Cs2TlMnCl6 (Fm-3m)
functional: r²SCAN
mean Mn spin moment together with the spin it induces in its surroundings: 4.13 μB

Ta2Rh3Zn (P-3m1)
functional: r²SCAN
atomic volume: 15.0 Å³ per atom

C22H44N2O4 (P-1)
functional: r²SCAN + spin-orbit coupling
spin-splitting energy ΔE (VB): 0.00 meV
valence-band spin-splitting coefficient α: 0.00 eV Å
spin splitting Δ_CB: 0.00 meV
spin-splitting strength α in the conduction band: 0.00 eV Å

CaIrGa6 (P4/mmm)
functional: r²SCAN
N_3d(E_F) of Ca in states/(eV·Ca atom): 0.23
N_5d(E_F) of Ir in states/(eV·Ir atom): 0.33
N_4s(E_F) of Ga in states/(eV·Ga atom): 0.037
N_4p(E_F) of Ga in states/(eV·Ga atom): 0.25

Ga2TeS2 (Cc)
functional: r²SCAN+rVV10
atomic volume: 25.4 Å³ per atom

Ca2Pd4Si3 (Cmce)
functional: r²SCAN
interband imaginary permittivity ε″ at 3 eV: 7.6
interband imaginary permittivity ε″ at 5 eV: 6.3

BiCr(SeO3)3 (P212121)
functional: r²SCAN+U
energy above the ground-state hull: 0.0 meV atom⁻¹
calculated density: 5.11 g/cc
energy of formation including the spin-orbit interaction: -1.261 eV per atom

Y5Ga2Sn2 (Cmce)
functional: r²SCAN
plasma energy ħω_p: 1.94 eV
Fermi velocity v_F (rms): 2.82 ×10⁵ m/s
ρ_0 × λ: 40.0 ×10⁻¹⁶ Ω m²
lowest Drude plasma frequency: 1.80 eV
largest principal value of ω_p: 2.10 eV
figure of merit ρλ along the optimal transport axis: 33.6 ×10⁻¹⁶ Ω m²